Computed values

| compound | symmetry | case | theory | remark | result |
|---|---|---|---|---|---|
| HoAu$_{2}$In | Fm-3m, no. 225 | - | DFT (r2SCAN) | - | TCR at 300 K 0.34 % per K; electrical resistivity at 77 K 4.4 μΩ-cm; resistivity of a 8 nm nanowire along the most favorable of the three axes at 300 K 31 μΩ-cm; 300 K current-weighted mean free path of conduction electrons 6.3 nm; transport relaxation time τ$_{tr}$ (Drude model, 300 K) 6.0 fs; κ$_{el}$ at 300 K from the Wiedemann–Franz relation 38 W m-1 K-1 |
| BeGeN$_{2}$ | Pna2$_{1}$, no. 33 | for T = 600 K | DFT (r2SCAN) | - | phononic part of the thermal conductivity for heat flow along the crystallographic a axis 24 W m-1 K-1; b-direction phonon thermal conductivity k$_{ph}$ 25 W m-1 K-1; lattice thermal conductivity along the c axis 24 W m-1 K-1 |
| Sr$_{2}$FeGaO$_{5}$ | Cmc2$_{1}$, no. 36 | - | r²SCAN+U | - | phonon free energy at 50 K 57 meV/atom; phonon free energy at 100 K 55 meV/atom; phonon free energy at 200 K 44 meV/atom; phonon free energy at 298 K 25 meV/atom; phonon free energy at 600 K -72 meV/atom; phonon free energy at 1000 K -256 meV/atom |
| Ba$_{3}$Ga$_{2}$Ge$_{4}$O$_{14}$ | P321, no. 150 | for T = 600 K | DFT (r2SCAN) | - | percentage ratio of third-order to harmonic forces under classical thermal sampling 23; 100 × τ$_{4ph}$⁻¹/τ$_{total}$⁻¹ for heat-carrying modes 9; percentage contribution of tunneling to thermal conductivity 24 |
| Mg$_{6}$ZrO$_{8}$ | Fm-3m, no. 225 | for T = 600 K | DFT (r2SCAN) | - | phononic part of the thermal conductivity 4.3 W m-1 K-1; κ$_{L}$ (isotopically pure) 4.3 W m-1 K-1; lattice contribution to the thermal conductivity with 100 nm grains 3.5 W m-1 K-1; phonon thermal diffusivity 1.2 mm²/s; isochoric heat capacity per unit volume 3.66 MJ/(m³ K); anharmonic phonon linewidth as a percentage of phonon frequency (weighted by heat capacity) 6.3 |
| Bi4TeS5 | C2/m | - | r²SCAN + SOC | The undoped crystal's own electrons and holes change the coefficient by 10 μV/K or more up to 10¹⁸ per cm³ at 300 K, up to 10²⁰ at 600 K and up to 10²⁰ at 900 K, and the second set's often at heavier doping and lower temperature too. Those values, of which some even have their sign reversed, hang on the gap, and on giving electrons and holes the same relaxation time. r2SCAN usually makes a gap too narrow. HSE06 gives these bands a gap of 0.33 eV | intrinsic conductivity per unit relaxation time (σ/τ) along the best-conducting principal axis at T = 300 K 0.14 ×10¹⁸ per Ω m s; intrinsic conductivity per unit relaxation time (σ/τ) along the best-conducting principal axis at T = 600 K 2.7 ×10¹⁸ per Ω m s; intrinsic conductivity per unit relaxation time (σ/τ) along the best-conducting principal axis at T = 900 K 8.8 ×10¹⁸ per Ω m s; electrical conductivity divided by relaxation time (undoped, second-best conducting axis, 300 K) 0.069 ×10¹⁸ per Ω m s; electrical conductivity divided by relaxation time (undoped, second-best conducting axis, 600 K) 1.9 ×10¹⁸ per Ω m s; electrical conductivity divided by relaxation time (undoped, second-best conducting axis, 900 K) 7.0 ×10¹⁸ per Ω m s |
| FeV(PO$_{4}$)$_{2}$F$_{2}$ | P-1, no. 2 | - | r²SCAN+U | - | highest lattice vibrational frequency 1248 cm⁻¹; maximum ω$_{LO}$(Γ) 1232 cm⁻¹; mean vibrational frequency 468 cm⁻¹; Debye temperature from the mean phonon frequency 898 K; widest phononic band gap 139 cm⁻¹; zero-point vibrational energy 87.1 meV/atom |
| Y$_{3}$ScS$_{6}$ | P2$_{1}$/m, no. 11 | for T = 300 K | DFT (r2SCAN) | - | frequency at 50% cumulative lattice thermal conductivity for 100 nm grains 71 cm⁻¹; frequency at 90% cumulative lattice thermal conductivity for 100 nm grains 161 cm⁻¹ |
| Co(SO$_{4}$)F | P-1, no. 2 | for T = 600 K | r²SCAN+U | - | frequency at 50% cumulative lattice thermal conductivity for 100 nm grains 83 cm⁻¹; frequency at 90% cumulative lattice thermal conductivity for 100 nm grains 346 cm⁻¹ |
| Zr$_{3}$Ni$_{2}$Pd$_{2}$Sb$_{4}$ | Pm, no. 6 | n-type conduction | r²SCAN + SOC | The undoped crystal's own electrons and holes change the coefficient by 10 μV/K or more up to 10²¹ per cm³ at 300 K, up to 10²¹ at 600 K and up to 10²¹ at 900 K, and the second set's often at heavier doping and lower temperature too. Those values hang on the overlap, and on giving electrons and holes the same relaxation time. HSE06 gives these bands no gap | thermopower S with 1e+18 carriers/cm³ at 900 K -34 uV/K; thermopower S with 1e+19 carriers/cm³ at 900 K -34 uV/K; thermopower S with 1e+20 carriers/cm³ at 900 K -35 uV/K; thermopower S with 1e+21 carriers/cm³ at 900 K -39 uV/K |
| SrCa$_{3}$Hf$_{4}$O$_{12}$ | Pm, no. 6 | holes in the valence band | r²SCAN + SOC | - | thermopower S with 1e+18 carriers/cm³ at 600 K 788 uV/K; thermopower S with 1e+19 carriers/cm³ at 600 K 590 uV/K; thermopower S with 1e+20 carriers/cm³ at 600 K 394 uV/K; thermopower S with 1e+21 carriers/cm³ at 600 K 210 uV/K |
| Ga$_{2}$CrSbO$_{8}$ | Cmmm, no. 65 | for T = 600 K | r²SCAN+U | - | phononic part of the thermal conductivity 6.1 W m-1 K-1; κ$_{L}$ (isotopically pure) 6.1 W m-1 K-1; lattice contribution to the thermal conductivity with 100 nm grains 4.9 W m-1 K-1; phonon thermal diffusivity 1.6 mm²/s; isochoric heat capacity per unit volume 3.72 MJ/(m³ K); anharmonic phonon linewidth as a percentage of phonon frequency (weighted by heat capacity) 4.8 |